DFT results

single Pb atom on freestanding 1H-TaS2 monolayer with one S vacancy in the top S layer, as-landed position, atom supplied from below | rev-vdW-DF2 (remark: the same calculation in r2SCAN+rVV10 missed its lab check) | z (mid-plane of the sheet = 0) -3.32 Å
Mo adatom on a free-standing 1T-TiS2 monolayer containing a single top-layer S vacancy, deposited from above, final relaxed position | r2SCAN+rVV10 (remark: this method missed its lab check) | z (mid-plane of the sheet = 0) 1.81 Å